We ran r2SCAN on neutral V_Se (site 5 of 6) in ordered Hf0.75Zr0.25Se1.5Te0.5 in Pm, monoclinic (24-atom cell) (remark: doubtful: the moment doesn't fit the electron count, so bands are partly filled on this k-mesh) and found that its net spin moment of the cell is 1.129 μB and its largest spin moment on one atom is 0.181 μB. We ran PBE on a neutral F interstitial in HfTiSi2O8 in Cmmm (24-atom cell) and found that its net spin moment of the cell is 1 μB and its largest spin moment on one atom is 0.322 μB. We ran HSE06 on Sn_Al (site 2 of 3) in ordered Ga0.5Al1.5O3 in R3, rhombohedral (16.7% Sn) (remark: doubtful) and found that its net spin moment of the cell is 0.992 μB. When neutral Li_i in zinc-blende GeC in F-43m, cubic (32-atom cell) is calculated with PBEsol (remark: doubtful), the net spin moment of the cell is 0.312 μB and the largest spin moment on one atom is 0.003 μB. We ran PBEsol on a neutral Tl interstitial in TlI in I4/mmm (under +1% of biaxial strain in the (001) plane, 32-atom cell) (remark: doubtful) and found that its net spin moment of the cell is 0.208 μB and its largest spin moment on one atom is 0.025 μB. We ran PBEsol on Zn_As in NiAs2O4 in P42/mbc, tetragonal (1 in 8) and found that its net spin moment of the cell is 7 μB and its largest spin moment on one atom is 1.503 μB. We ran PBE on neutral V_N (next to 3 Ge) in ordered Ge2.5Si0.5N4 in I-4, tetragonal (28-atom cell) and found that its net spin moment of the cell is 0.986 μB and its largest spin moment on one atom is 0.305 μB. We ran PBEsol on O substituting for N (site 1 of 4) in B3N2P in Cm (1 in 12) and found that its net spin moment of the cell is 0.999 μB and its largest spin moment on one atom is 0.311 μB. We ran PBE on In_Si (4-fold site) in ordered Ge1.5Si1.5N4 in Imm2, orthorhombic (1 in 6) (remark: doubtful) and found that its net spin moment of the cell is 0.147 μB and its largest spin moment on one atom is 0.022 μB. When a neutral N vacancy (site 1 of 4) in Sc4AlInN6 in Cmmm (24-atom cell) is calculated with WC (remark: doubtful), the net spin moment of the cell is 0.090 μB and the largest spin moment on one atom is 0.009 μB. We ran PBE on a neutral H interstitial in InGa3Al2N6 in P3m1 (36-atom cell) (remark: doubtful) and found that its net spin moment of the cell is 0.125 μB and its largest spin moment on one atom is 0.016 μB. We ran PBE on a neutral S vacancy in a sheet of HfS2 (36-atom cell) (remark: doubtful) and found that its net spin moment of the cell is 0.490 μB and its largest spin moment on one atom is 0.032 μB.